First-principles data

Ga2MoB2 (No. 44); PET-MAD-S 1.6 (machine-learned potential); cell volume per atom 12 A^3/atom
InScY2N4 (No. 8), -2.25% strain applied along the [100] axis; PBE; unit-cell parameter a 10.90 Å; lattice constant b 3.390 Å; length of lattice vector c 5.875 Å; crystallographic density Dx 6.096 g/cm^3; average nearest-neighbor distance 2.310 Å; d_min(Sc–first shell) 2.236 Å
GeS (germanium(II) sulfide), freestanding sheet; revPBE; direction-averaged hole mass mh (harmonic mean) 0.727 m_0
Hf2ZrTiS8 (P2/m), +1.5% uniaxial strain along [010]; PBE+D3(BJ); distance from zirconium to the furthest atom in its first coordination sphere 2.557 Å; mean transverse strain ε_trans -0.258 %
RbKMnF4 (I4mm); SevenNet-0+D3(BJ) (machine-learned potential); c44 14.26 GPa; Hill-averaged Poisson ratio 0.293; polycrystalline longitudinal sound velocity 4.308 km/s; transverse sound velocity vt of the polycrystalline aggregate 2.332 km/s; elastic-constant Debye temperature TD 298.1 K
fcc titanium; PBE; c44 57.34 GPa
Cd2SSe (No. 156), +0.75% (0001) biaxial strain; PBEsol; relative change in the (0001) interplanar spacing -0.699 %
Sm2Mn10Ir (I4/mmm); PBE; ΔEf 0.2 eV atom⁻¹